Computed values

Formula & Symmetry & Functional & Result \\
\hline
Nb2V4Ga3N3 & C2/c & DFT-r2SCAN & field gradient Vzz (Nb) 0.62 ×10²¹ V/m²; field gradient's asymmetry (Nb) 0.91; quadrupole coupling size (Nb) 4.77 MHz; highest NQR line (Nb) 0.739 MHz \\
CsCu2TaS4 & Ama2 & r²SCAN+rVV10 & theoretical band gap 2.31 eV \\
Zr3Fe8Co & R3m & DFT-r2SCAN & volume 14.1 Å³ per atom \\
AcNiF6 & C2/m & r²SCAN+U & hole mass (at 20° from the normal to the ab plane) 1.1 m_e; hole mass (along b) 1.6 m_e \\
HfZrNi4Al2 & P-6m2 & DFT-r2SCAN & shear modulus 69.4 GPa; Young's modulus 183 GPa; Poisson ratio 0.32; density 8.09 g/cm³; hydrostatic bulk modulus 165 GPa; universal anisotropy index 0.03 \\
Ca2MnAu4Ga3 & P-4m2 & DFT-r2SCAN & mean Bader charge (Ca) 1.46 e; mean Bader charge (Mn) 0.76 e; mean Bader charge (Au) -1.15 e; mean Bader charge (Ga) 0.31 e \\
LaNi2Ir3 & P6/mmm & DFT-r2SCAN & elastic constant (C11) 327 GPa; elastic constant (C12) 174 GPa; elastic constant (C13) 141 GPa; elastic constant (C33) 364 GPa; elastic constant (C44) 97.0 GPa \\
Ca3YAl8 & P3m1 & DFT-r2SCAN & plasma frequency 4.15 eV; rms Fermi velocity 5.39 ×10⁵ m/s; resistivity times mean free path 16.5 ×10⁻¹⁶ Ω m²; lowest plasma frequency 4.07 eV; highest plasma frequency 4.31 eV; resistivity times mean free path along best axis 15.1 ×10⁻¹⁶ Ω m² \\
G-phase Sc6Ni7Al16 & - & DFT-r2SCAN & electrons per atom (filled shells, Sc 3d) 2.0; band centre from the Fermi level (filled shells, Sc 3d) -1.64 eV; electrons per atom (filled shells, Ni 3d) 8.9; band centre from the Fermi level (filled shells, Ni 3d) -2.41 eV; electrons per atom (filled shells, Al 3p) 2.4; band centre from the Fermi level (filled shells, Al 3p) -3.78 eV \\
PtZn8Ga2 & C2/m & DFT-r2SCAN & mean Bader charge (Pt) -1.19 e; mean Bader charge (Zn) 0.18 e; mean Bader charge (Ga) -0.13 e \\
Sr3Au2In9 & Immm & DFT-r2SCAN & theoretical band gap with spin-orbit coupling 0.00 eV \\
K3CrPu3S8 & R-3m & r²SCAN+rVV10 & plasma frequency 0.31 eV; rms Fermi velocity 0.42 ×10⁵ m/s; resistivity times mean free path 308 ×10⁻¹⁶ Ω m²; lowest plasma frequency 0.03 eV; highest plasma frequency 0.38 eV; resistivity times mean free path along best axis 211 ×10⁻¹⁶ Ω m² \\
Pd2Cu5Al & Pbam & DFT-r2SCAN & mean interband ε2 from 800 to 2500 nm 56 \\
MgZr2Pd3 & P-3m1 & DFT-r2SCAN & nearest neighbours (Mg–Pd) 2.78 Å; nearest neighbours (Zr–Pd) 2.81 Å \\
NaGdCoWO6 & P21 & r²SCAN+U & largest spin moment within a sphere 6.86 μB; best other order less best altermagnet -1.4 meV per magnetic atom \\
CoBr2·4H2O & P21/c & r²SCAN+U+rVV10 & nearest neighbours (O–H) 0.97 Å; nearest neighbours (Co–O) 2.06 Å; nearest neighbours (H–Br) 2.29 Å \\
Ir3Ga2B & Pmm2 & DFT-r2SCAN & absorption of a small sphere in water (400 to 700 nm) 13 μm²/μm³; absorption of a small sphere in water (700 to 1350 nm) 8.2 μm²/μm³ \\
BaRu(BO3)2 & R-3c & DFT-HSE06 & theoretical band gap 1.92 eV \\
Ba2AuZn6Al & C2/m & DFT-r2SCAN & energy of formation -0.28 eV per atom \\
C6H9NO7S & P-1 & r²SCAN+rVV10 & quadrupole coupling size (S) 2.79 MHz; highest NQR line (S) 1.43 MHz \\
Cr2OCl2 & Fddd & r²SCAN+U & mean Bader basin volume (Cr) 12.6 Å³; mean Bader basin volume (O) 12.9 Å³; mean Bader basin volume (Cl) 28.1 Å³ \\
Sr2SbCl & I41/amd & r²SCAN+rVV10 shifted to the HSE06 gap & theoretical onset above band gap 0.05 eV; onset of direct absorption at 10 per μm 2.24 eV; direct absorption at 589 nm 7.5 per μm; efficiency of an ideal solar cell 0.5 μm thick by direct absorption 31.1 % \\
CsRb2CeI8 & P2/m & r²SCAN+rVV10 & magnetisation 0.002 T; spin polarisation at Fermi level 88 % \\
Ag2Zn8Al3 & P2/m & DFT-r2SCAN & nearest neighbours (Zn–Al) 2.57 Å; nearest neighbours (Zn–Zn) 2.63 Å; nearest neighbours (Ag–Zn) 2.64 Å; nearest neighbours (Ag–Al) 2.70 Å \\